Computed values

When the gas-phase oxidative-addition pathway from Mo(CH2CHCHCH2)2 + CH4 to MoH(CH2CHCHCH2)2(CH3) is calculated with ωB97X-D3(BJ), the reaction entropy at 298 K and 1 bar is -170.0 J/(mol K) and the zero-point contribution to the reaction enthalpy is 9.2 kJ/mol.
We ran ωB97X-D3(BJ) on the bimolecular gas-phase abstraction step NH2 + Sn(CH3)4 → NH3 + Sn(CH2)(CH3)3 and found that its reaction entropy at 298 K and 1 bar is 32.1 J/(mol K) and its zero-point contribution to the reaction enthalpy is 3.6 kJ/mol.
When the gas-phase silylation Ta((CH3)3CN)(N(CH3)2)3 + SiH2Cl2 → Ta((CH3)3CN)(N(CH3)2)2(SiHCl2) + HN(CH3)2 is calculated with ωB97X-D3(BJ), the reaction entropy at 298 K and 1 bar is 22.1 J/(mol K) and the zero-point contribution to the reaction enthalpy is 8.4 kJ/mol.
We ran ωB97X-D3(BJ) on the gas-phase ligand exchange SiH3OCH3 + BH3 → SiH4 + BH2OCH3 and found that its reaction entropy at 298 K and 1 bar is -11.7 J/(mol K) and its zero-point contribution to the reaction enthalpy is 4.2 kJ/mol.
When the gas-phase reaction InH2(SiH3) → InH + SiH4 is calculated with PBE0-D3(BJ) (remark: not checked against measurements), the reaction entropy at 298 K and 1 bar is 95 J/(mol K).
When the gas-phase ligand exchange WO2Cl2 + Ga(CH3)3 → WO2(CH3)Cl + Ga(CH3)2Cl is calculated with ωB97X-D3(BJ), the reaction entropy at 298 K and 1 bar is 7.9 J/(mol K) and the zero-point contribution to the reaction enthalpy is 1.6 kJ/mol.
When the gas-phase abstraction Rh(cod)Cp + Br → Rh(cyclo[CH2CH2CHCHCH2CHCHCH])Cp + HBr (cod: 1,5-cyclooctadiene) is calculated with ωB97X-D3(BJ), the reaction entropy at 298 K and 1 bar is 34.5 J/(mol K) and the zero-point contribution to the reaction enthalpy is -21.4 kJ/mol.
We ran ωB97X-D3(BJ) on the gas-phase oxidative-addition pathway from Mo(CH2CHCHCH2)2 + NH3 to MoH(CH2CHCHCH2)2(NH2) and found that its reaction entropy at 298 K and 1 bar is -178.1 J/(mol K) and its zero-point contribution to the reaction enthalpy is 12.5 kJ/mol.
We ran ωB97X-D3(BJ) on the gas-phase formation of TiClF3 and HCl from TiCl2F2 and HF by protonolysis and found that its reaction entropy at 298 K and 1 bar is -1.6 J/(mol K) and its zero-point contribution to the reaction enthalpy is -4.1 kJ/mol.
We ran ωB97X-D3(BJ) on the gas-phase oxidative-addition pathway from RhCl(PF3) + PH3 to RhH(PH2)Cl(PF3) (remark: a species has a lower, rearranged form) and found that its reaction entropy at 298 K and 1 bar is -154.5 J/(mol K) and its zero-point contribution to the reaction enthalpy is 7.8 kJ/mol.
We ran ωB97X-D3(BJ) on the gas-phase formation of Ta(PH2)I4 and HI from TaI5 and PH3 by protonolysis and found that its reaction entropy at 298 K and 1 bar is 6.1 J/(mol K) and its zero-point contribution to the reaction enthalpy is -2.3 kJ/mol.
When the gas-phase protolysis MnCp2 + CH3C(O)OH → Mn(CH3C(O)O)Cp + CpH is calculated with ωB97X-D3(BJ) (remark: a ground state's spin is unsure), the reaction entropy at 298 K and 1 bar is 12.9 J/(mol K) and the zero-point contribution to the reaction enthalpy is -1.8 kJ/mol.
We ran ωB97X-D3(BJ) on the exchange reaction RuCl4(g) + AlH(CH3)2(g) → RuHCl3(g) + Al(CH3)2Cl(g) (remark: a ground state's spin is unsure) and found that its reaction entropy at 298 K and 1 bar is 9.5 J/(mol K) and its zero-point contribution to the reaction enthalpy is 6.1 kJ/mol.
We ran ωB97X-D3(BJ) on the gas-phase formation of TaH4Cl and HCl from TaH3Cl2 and H2 by protonolysis and found that its reaction entropy at 298 K and 1 bar is 30.2 J/(mol K) and its zero-point contribution to the reaction enthalpy is -0.6 kJ/mol.
When the gas-phase formation of AlH(CH3CH2O)(CH3) and CH4 from AlH(CH3)2 and CH3CH2OH by protonolysis is calculated with ωB97X-D3(BJ), the reaction entropy at 298 K and 1 bar is -28.5 J/(mol K) and the zero-point contribution to the reaction enthalpy is 1.4 kJ/mol.
When the gas-phase formation of Rh(NH2)4F2 and HF from Rh(NH2)3F3 and NH3 by protonolysis is calculated with ωB97X-D3(BJ) (remark: spin-contaminated), the reaction entropy at 298 K and 1 bar is -24.3 J/(mol K) and the zero-point contribution to the reaction enthalpy is 1.3 kJ/mol.